Within HSE06 on r2SCAN geometries, B_i at the undissociated 60° dislocation core in Si (space group Fd-3m) (Burgers vector 1/2⟨110⟩, line along ⟨110⟩, glide plane (111), core structure: glide set, with a 5/7 ring and its core atoms paired along the line, one defect per 15.4 Å of line) (remark: the same calculation in r2SCAN missed its lab check) is found to have a dislocation binding energy with the Fermi level at the middle of the band gap, positive if attractive, defect charge +1 in the bulk and -1 at the dislocation core of 2.19 eV, an E_b to the dislocation (q = +1, E_b > 0 attractive) of 1.81 eV and an E_b to the dislocation (q = -1, E_b > 0 attractive) of 2.82 eV.